DFT results

crystal & space group & functional & dip position in the reflection spectrum [nm] & reflectance R(λ_dip) [%] \\
\hline
rhombohedral MgHf2ZrIr4 & R-3m & r²SCAN & 500 & 35 \\
tetragonal Cu5ZnIn2 & P4/mmm & r²SCAN & 660 & 44 \\
YMgSn & I4/mmm & r²SCAN & 700 & 42 \\
Y3IrC4 & Immm & r²SCAN & 660 & 35 \\
tetragonal Sr2MgRh4Sn3 & P-4m2 & r²SCAN & 560 & 53 \\
hexagonal Ba5Al5Ge & P-6m2 & r²SCAN & 510 & 46 \\
orthorhombic Ba2AuSe & Cmcm & r2SCAN+rVV10 & 650 & 14 \\
trigonal Ba2SrAu3 & P-3m1 & r²SCAN & 440 & 13 \\
Y2SbO2 & I4/mmm & r²SCAN & 510 & 8 \\
tetragonal SrMgIrZn2 & P4/mmm & r²SCAN & 730 & 24 \\
orthorhombic CaLaRhCu & Amm2 & r²SCAN & 420 & 47 \\
tetragonal Y2ScSi2 & P4/mbm & r²SCAN & 670 & 44 \\
orthorhombic Ta2NiTeSe4 & Cmcm & r2SCAN+rVV10 & 390 & 28 \\
cubic PdTe2 & Pa-3 & r²SCAN & 400 & 47 \\
cubic ZrIrPdAl & F-43m & r²SCAN & 470 & 32 \\
orthorhombic CuBi & Pmma & r2SCAN+rVV10 & 520 & 55 \\
PrPdIn & P-62m & r²SCAN & 440 & 45 \\
MgGaGe & R-3m & r²SCAN & 660 & 55 \\
rhombohedral Cu4Zn3Ga2 & R-3m & r²SCAN & 500 & 55 \\
orthorhombic BaLa3Ru & Pmmm & r²SCAN & 480 & 49 \\
tetragonal Sc4Co3Ga & P4/mmm & r²SCAN & 690 & 39 \\
SrMgAu & P-62m & r²SCAN & 690 & 64 \\
ScRhZn & Cmcm & r²SCAN & 460 & 42 \\
trigonal Y2MgPd3 & P-3m1 & r²SCAN & 410 & 28 \\
Y4TiRh5 & P4/mmm & r²SCAN & 450 & 39 \\
tetragonal Zr3Rh2Ag & P4/mmm & r²SCAN & 460 & 30 \\
AgZn4Al & F-43m & r²SCAN & 670 & 76 \\
orthorhombic La2PdN & Cmcm & r²SCAN & 500 & 31 \\
cubic PdCuAuIn & F-43m & r²SCAN & 440 & 36 \\
MgHfIrPd & F-43m & r²SCAN & 480 & 33 \\
Hf3Rh4Al & P4/mmm & r²SCAN & 520 & 34 \\
orthorhombic CaLaPdGa & Amm2 & r²SCAN & 600 & 52 \\